DFT results

Task: estimate the DFT (r2SCAN) result for KRb5Ag2Br4 (C2/m) (-0.75% uniaxial strain along [100]).
Answer: energy relative to the unstrained cell 0.082 meV/atom and uniaxial stress, positive in tension -0.082 GPa

Q: What does rVV10 give for C$_6$N$_6$O$_3$ (P2$_1$, No. 4) ((001) biaxial strain, ε$_∥$ = +2.25%, ε$_⊥$ = 0)?
A: The energy relative to the unstrained cell is 0.988 meV/atom and the mean in-plane stress, positive in tension is 0.509 GPa.